With r2SCAN, we obtain for triclinic HfTa₂AlC₄ (space group P1̄) an electronic DOS in a window of about ±0.4 eV centered on the Fermi energy of 0.175 states/eV per atom.

With MGGAC, we obtain for monoclinic V₃SnO₈ (space group P2) (+0.75% biaxial strain in the (100) plane) an electronic DOS in a window of about ±0.4 eV centered on the Fermi energy of 0.175 states/eV per atom, a spin polarization around the Fermi energy of 99.99 % and a maximum spin magnetic moment on a single atom of 1.153 μB.

Calculations on La2PtAuGa4Al8 (space group I4/mmm) with HSE06 yield an electronic DOS in a window of about ±0.4 eV centered on the Fermi energy of 0.198 states/eV per atom, a G_Hill of 59.96 GPa, a VRH-averaged elastic modulus E of 148.6 GPa, a second-order elastic constant C11 of 154.9 GPa, a second-order elastic constant C13 of 65.06 GPa and a second-order elastic constant C33 of 159.5 GPa.

With r2SCAN, we obtain for MnFe5CoGe (space group Pm) an electronic DOS in a window of about ±0.4 eV centered on the Fermi energy of 0.517 states/eV per atom, a spin polarization around the Fermi energy of -21.98 % and a maximum spin magnetic moment on a single atom of 3.258 μB.